{"formula": "dried amorphous SiO2, with strained, exposed Si and 1.4 free OH per nm²", "case": "reaction O-H* + InMe3 → O-InMe2* + CH4 (first ligand exchange), 1.45 nm² cell", "xc": "HSE06-D3(BJ)//r2SCAN+rVV10 with a ωB97M-V cluster correction", "remark": "not checked against measurements; may bind too strongly, as part of the slab is held; one patch of a glass that a learned potential made", "E_ads before reaction (negative = bound) [eV]": -0.93}
{"formula": "H-terminated Si(100)-(2×1) with one H per dimer atom", "case": "reaction Si-H* + Mn(EtCp)2 → Si-Mn(EtCp)* + EtCpH (ligand exchange on a hydrogen-ended surface), 1.18 nm² cell", "xc": "r2SCAN+rVV10", "remark": "not checked against measurements; the gas's spin state is unsure", "reactant adsorption energy (negative if bound) [eV]": -1.03, "overall reaction energy, from separated reactants to separated products [eV]": 0.10}
{"formula": "Cl-covered Ge(111)", "case": "reaction BH3(g) + Cl* → BH2* + HCl(g) (exchange with a surface group; the two bonds swap partners) at a surface Ge atom, 1.25 nm² cell", "xc": "HSE06-D3(BJ)//r2SCAN+rVV10 with a ωB97M-V cluster correction", "remark": "not checked against measurements", "reactant adsorption energy (negative if bound) [eV]": -0.21, "overall reaction energy, from separated reactants to separated products [eV]": 0.43, "energy of reaction from isolated reactants to adsorbed products, before any product desorbs [eV]": 0.30, "E_des of the gaseous product [eV]": 0.13}
{"formula": "hydroxylated bixbyite In2O3(111) with 3.4 bridging OH/nm²", "case": "reaction O-GaCl2* + H2O → O-GaCl(OH)* + HCl (co-reactant's ligand exchange; following O-H* + GaCl3 → O-GaCl2* + HCl; the grafted Ga is bonded to one O and one OH of the surface), 1.78 nm² cell", "xc": "ωB97M-V//r2SCAN+rVV10", "remark": "not checked against measurements", "reactant adsorption energy (negative if bound) [eV]": -1.08, "overall reaction energy, from separated reactants to separated products [eV]": 0.65, "energy of reaction from isolated reactants to adsorbed products, before any product desorbs [eV]": 0.23, "E_des of the gaseous product [eV]": 0.42}
{"formula": "diamond(100)-(2×1), with one H on each dimer atom", "case": "etch step (*C)2(*CH)CH + HCl(g) → (*C)(*CH)CHCl + *CH (HCl breaking the C-C back bond), 1.01 nm² cell", "xc": "r2SCAN+rVV10", "remark": "not checked against measurements", "E_ads of the reactant (negative if bound) [eV]": -0.15, "reaction energy from separated reactants to product [eV]": 3.37, "reaction energy from separated reactants to product at the most favorable site found [eV]": 3.30}
{"formula": "β-Si3N4(0001) with respective NH2 and NH surface densities of 6.0 and 6.0 nm⁻²", "case": "reaction N-Ta(NMe2)4* + N2H4 → N-Ta(NMe2)3(NHNH2)* + HNMe2 (co-reactant's ligand exchange; following N-H* + Ta(NMe2)5 → N-Ta(NMe2)4* + HNMe2; the grafted Ta is bonded to one NH of the surface), 1.50 nm² cell", "xc": "HSE06-D3(BJ)//r2SCAN+rVV10", "remark": "not checked against measurements", "E_ads before reaction (negative = bound) [eV]": -0.53, "energy of the separated products relative to the separated reactants [eV]": 0.42, "ΔE from infinitely separated reactants to infinitely separated products for the best of the sites tested [eV]": -0.37, "E(adsorbed products before desorption) − E(separated reactants) [eV]": 0.41, "desorption energy E_des of the gaseous product [eV]": 0.01}